Calculated properties

r²SCAN gives Fe4Pd5Cu (P4/mmm) a Vzz at the Cu nucleus of -0.65 ×10²¹ V/m², a copper electric field gradient (EFG) asymmetry parameter of 0.00, a size of the Cu NMR quadrupolar coupling CQ of 3.43 MHz and a highest nuclear quadrupole resonance frequency of copper of 1.72 MHz.
r²SCAN gives monoclinic Ir₄Sn₃Ge (No. 6) a Vzz at the Ge nucleus of 4.92 ×10²¹ V/m², a germanium electric field gradient (EFG) asymmetry parameter of 0.10, a size of the Ge NMR quadrupolar coupling CQ of 23.3 MHz and a highest nuclear quadrupole resonance frequency of germanium of 3.88 MHz.
r²SCAN predicts that monoclinic Pd₈BAs₂ (No. 12) has a Vzz at the B nucleus of 0.96 ×10²¹ V/m², a boron electric field gradient (EFG) asymmetry parameter of 0.71, a size of the B NMR quadrupolar coupling CQ of 0.942 MHz, a highest nuclear quadrupole resonance frequency of boron of 0.509 MHz, a Vzz at the As nucleus of -5.23 ×10²¹ V/m² and an arsenic electric field gradient (EFG) asymmetry parameter of 0.37.
r²SCAN predicts that orthorhombic YNi₂In₄ (No. 62) has a Vzz at the Y nucleus of 4.61 ×10²¹ V/m² and an yttrium electric field gradient (EFG) asymmetry parameter of 0.60.
r2SCAN+rVV10 gives monoclinic TlTaOBr₄ (No. 5) a Vzz at the O nucleus of -1.03 ×10²¹ V/m², an oxygen electric field gradient (EFG) asymmetry parameter of 0.30, a size of the O NMR quadrupolar coupling CQ of 0.637 MHz and a highest nuclear quadrupole resonance frequency of oxygen of 0.188 MHz.
r2SCAN+rVV10 predicts that monoclinic CaPb₅Te₆ (No. 12) has a Vzz at the Ca nucleus of 0.047 ×10²¹ V/m², a calcium electric field gradient (EFG) asymmetry parameter of 0.04, a size of the Ca NMR quadrupolar coupling CQ of 0.046 MHz and a highest nuclear quadrupole resonance frequency of calcium of 0.010 MHz.
r²SCAN gives tetragonal Sc₂Hf₂BiSb (No. 107) a Vzz at the Hf nucleus of -12.6 ×10²¹ V/m², a hafnium electric field gradient (EFG) asymmetry parameter of 0.25, a size of the Hf NMR quadrupolar coupling CQ of 1028 MHz, a highest nuclear quadrupole resonance frequency of hafnium of 219 MHz, a Vzz at the Bi nucleus of 5.54 ×10²¹ V/m² and a bismuth electric field gradient (EFG) asymmetry parameter of 0.00.
r2SCAN+U+rVV10 gives monoclinic Tl₂AgCrBr₆ (No. 14) a Vzz at the Tl nucleus of 4.13 ×10²¹ V/m², a thallium electric field gradient (EFG) asymmetry parameter of 0.97, a Vzz at the Ag nucleus of 1.34 ×10²¹ V/m², a silver electric field gradient (EFG) asymmetry parameter of 0.58, a Vzz at the Cr nucleus of 0.196 ×10²¹ V/m² and a chromium electric field gradient (EFG) asymmetry parameter of 0.31.
r2SCAN+rVV10 gives monoclinic FrLi₃Po₂ (No. 12) a Vzz at the Fr nucleus of -8.52 ×10²¹ V/m² and a francium electric field gradient (EFG) asymmetry parameter of 0.09.
r2SCAN+U gives O3-type KCrO₂ a Vzz at the K nucleus of -7.52 ×10²¹ V/m², a potassium electric field gradient (EFG) asymmetry parameter of 0.01, a size of the K NMR quadrupolar coupling CQ of 11.0 MHz, a highest nuclear quadrupole resonance frequency of potassium of 5.48 MHz, a Vzz at the Cr nucleus of 1.59 ×10²¹ V/m² and a chromium electric field gradient (EFG) asymmetry parameter of 0.10.
r2SCAN+U gives BaW16O42(P2O7)2 (C2/m) a Vzz at the Ba nucleus of -12.8 ×10²¹ V/m², a barium electric field gradient (EFG) asymmetry parameter of 0.85, a size of the Ba NMR quadrupolar coupling CQ of 73.2 MHz, a highest nuclear quadrupole resonance frequency of barium of 40.7 MHz, a Vzz at the P nucleus of 4.75 ×10²¹ V/m² and a phosphorus electric field gradient (EFG) asymmetry parameter of 0.24.
r²SCAN gives tetragonal CaPtGe₂Si (No. 107) a Vzz at the Ca nucleus of 1.33 ×10²¹ V/m², a calcium electric field gradient (EFG) asymmetry parameter of 0.00, a size of the Ca NMR quadrupolar coupling CQ of 1.31 MHz, a highest nuclear quadrupole resonance frequency of calcium of 0.281 MHz, a Vzz at the Ge nucleus of 9.66 ×10²¹ V/m² and a germanium electric field gradient (EFG) asymmetry parameter of 0.55.
r²SCAN predicts that YScRuRh (P4mm) has a Vzz at the Y nucleus of -2.28 ×10²¹ V/m², an yttrium electric field gradient (EFG) asymmetry parameter of 0.00, a Vzz at the Sc nucleus of 0.77 ×10²¹ V/m², a scandium electric field gradient (EFG) asymmetry parameter of 0.00, a size of the Sc NMR quadrupolar coupling CQ of 4.09 MHz and a highest nuclear quadrupole resonance frequency of scandium of 0.877 MHz.
r²SCAN predicts that rhombohedral CsNaGa₂H₈ (No. 148) has a Vzz at the Cs nucleus of 2.70 ×10²¹ V/m², a cesium electric field gradient (EFG) asymmetry parameter of 0.00, a size of the Cs NMR quadrupolar coupling CQ of 0.224 MHz, a highest nuclear quadrupole resonance frequency of cesium of 0.048 MHz, a Vzz at the Na nucleus of 0.00 ×10²¹ V/m² and a Vzz at the Ga nucleus of 0.90 ×10²¹ V/m².
r²SCAN gives LaYPd2Ga2 (P-3m1) a Vzz at the La nucleus of -5.10 ×10²¹ V/m², a lanthanum electric field gradient (EFG) asymmetry parameter of 0.00, a size of the La NMR quadrupolar coupling CQ of 25.4 MHz, a highest nuclear quadrupole resonance frequency of lanthanum of 5.44 MHz, a Vzz at the Y nucleus of 0.66 ×10²¹ V/m² and an yttrium electric field gradient (EFG) asymmetry parameter of 0.00.
r²SCAN predicts that triclinic K₂Al₂O(PO₄)₂ (No. 2) has a Vzz at the K nucleus of -1.94 ×10²¹ V/m², a potassium electric field gradient (EFG) asymmetry parameter of 0.94, a size of the K NMR quadrupolar coupling CQ of 2.82 MHz, a highest nuclear quadrupole resonance frequency of potassium of 1.61 MHz, a Vzz at the Al nucleus of -2.43 ×10²¹ V/m² and an aluminum electric field gradient (EFG) asymmetry parameter of 0.15.